Computed values

[r2SCAN] Pb₃Se₃TeZn [Pm]: E_f = -0.52 eV per atom
[PBEsol] LuMoO₄ [I4₁/amd]: min. optical phonon freq. at Γ (imag. as negative) = -309.3 cm^-1
[PBEsol] Cl₅Na₂Tl [I4mm]: E_f = -1.23 eV per atom
[HISS] perfluoronaphthalene (C₁₀F₈), +2.4% strain along [010], no Poisson relaxation (remark: doubtful): conduction-band effective mass = 7.37 m_0
[rVV10] C₁₆H₄F₆P₂O₂ [P-1] (remark: without LO-TO splitting): highest optical phonon frequency at Γ = 3154 cm^-1
[LDA] P₂Pd₈Sb [C2/m]: electronic DOS in a window of about ±0.4 eV centered on the Fermi energy = 0.397 states/eV per atom
[AM05] I₆NbRb₂ [Fm-3m]: E_f = -1.18 eV per atom
[PBEsol] Cr₈Pt [I4/mmm]: C33 = 415.2 GPa, C44 = 94.61 GPa, Poisson's ratio (Hill) = 0.346, longitudinal acoustic velocity (polycrystalline average) = 6.431 km s⁻¹, S-wave velocity of the polycrystalline material = 3.121 km s⁻¹, Debye temperature derived from elastic moduli = 459.8 K
[PBEsol] FeNi₂PtSi₅ [Imm2]: theoretical density = 7.068 g/cc, average nearest-neighbor distance = 2.304 Å, a = 3.792 Å, unit cell dimension b = 3.807 Å, lattice constant c = 16.56 Å, average Fe-site bond length (8 nearest neighbors) = 2.354 Å
[TASK] As₄Pt₄Zr₃ [I-42m], same cell size and shape as Zr₃Pt₄Sb₄: theoretical band gap = 0.66 eV
[r2SCAN] FeRu₂V₅ [I4/mmm], under uniaxial strain of -1% in the [001] direction: electronic DOS in a window of about ±0.2 eV centered on the Fermi energy = 0.734 states/eV per atom, strain energy per atom = 1.622 meV atom⁻¹, stress along the uniaxial loading direction (positive for tension) = -3.848 GPa
[r²SCAN+rVV10] Pt [R-3m]: electronic DOS in a window of about ±0.2 eV centered on the Fermi energy = 1.697 states/eV per atom, average electron speed at the Fermi level = 3.816 10⁵ m/s
[PBEsol] In₂Se₃Y₇ [C2/m], biaxially strained by +1.5% in the (001) plane (remark: doubtful: the average over energy may be far from the value at the Fermi level itself, and can even change the other way): electronic DOS in a window of about ±0.4 eV centered on the Fermi energy = 0.856 states/eV per atom
[TASK] MgAgAs-type GePtTi, biaxially strained by +1.2% in the (110) plane: theoretical band gap = 1.06 eV
[PBEsol] Cr₆PbSn [Pm-3]: electronic DOS in a window of about ±0.2 eV centered on the Fermi energy = 0.952 states/eV per atom
[SevenNet-0 (machine-learned potential)] AlCuTe₄Zn₂ [Aem2]: volume = 28.8 Å³/atom
[rVV10] Bi₂Se₄Sr₃Te₂ [R-3m]: volume = 32.6 Å³/atom
[PBEsol] Ba₂FeO₆Ta [P4/mmm], ordered, space group P4/mmm, 67% unlike pairs (remark: not the ground state): net magnetization = 0.43 μB per atom
[GLLB-SC] MoO₈Ta₂ [Cmm2], pressure: 5 GPa: hole eff. mass (directional harmonic avg.) = 2.599 m_0
[HISS] ReS₄Sn [C2/m], pressure: 6 GPa: maximum local spin moment = 1.069 Bohr magnetons
[HSE06] BaRu2SiP [I4mm], -1% uniaxial strain along [001]: volume = 19.7 Å³/atom
[r2SCAN] ordered W₀.₅Mo₀.₅O₃ [Cmmm]: conduction-band effective mass = 0.25 m_0
[r2SCAN] Ni₃Pt₃Ti₂ [Pmmm], under uniaxial strain of +1% in the [010] direction: longest Pt bond length in the first coordination shell = 2.736 Å, average lateral strain = -0.326 %
[LDA (VWN)] Al₅HfNi₂ [I4/mmm], biaxially strained by -4.5% in the (001) plane: theoretical band gap = 0.00 eV
[r2SCAN] Pb4HgS3Se2 [I4/mmm]: E_f = -0.54 eV per atom
[PBEsol] spinel CoFe2O4 [Fd-3m] (remark: doubtful: two programs disagree under PBEsol): electronic DOS in a window of about ±0.4 eV centered on the Fermi energy = 0.802 states/eV per atom, spin polarization P close to the Fermi level = -93.22 %
[PBEsol] Co₂InMnN [P4/mmm]: a = 3.834 Å, lattice constant c = 3.800 Å, theoretical density = 8.965 g/cc, average nearest-neighbor distance = 2.067 Å, minimum first-shell distance around N = 1.900 Å, longest N bond length in the first coordination shell = 1.917 Å
[mBEEF] Mg2LaAs2 [P-3m1], +3% biaxial strain in the (0001) plane: volume = 24.7 Å³/atom
[r2SCAN] AgCuIr₄ [Amm2]: E_f = 0.34 eV per atom
[rVV10] NiPt₅Zn₄ [P4/mmm]: compression modulus = 172 GPa
[PET-OMat-S (machine-learned potential)] Au5AgSb [P4/mmm], -3% biaxial strain in the (100) plane: strain energy per atom = 10.04 meV atom⁻¹, direction-averaged in-plane stress σip (positive for tension) = -2.708 GPa
[r²SCAN+D3(BJ)] C₆N₄ [P-43m]: compression modulus = 339 GPa